| Formula | Case | Functional | Remark | Al 2p3/2 XPS peak position on a binding-energy scale zeroed at the adsorbate-free surface's vacuum level and calibrated with one measured line [eV] |
|---|---|---|---|---|
| amorphous Al2O3 bearing 7.2 OH groups per square nanometer | surface Al atom (bonded to 4 O, and to O of the adsorbate; 1.7 Å below the adsorbate-free surface's top heavy atom) beside reacted HCOOH (split into CHO2 (on Al) and H (on O)), coverage 0.90 per nm² | HSE06 ΔSCF on r²SCAN+rVV10 geometries | one small patch, and a learned potential made the glass; the surface is metastable, as it has a lower form; its calibration, in a metal, may not carry over; other products may be lower | 79.75 |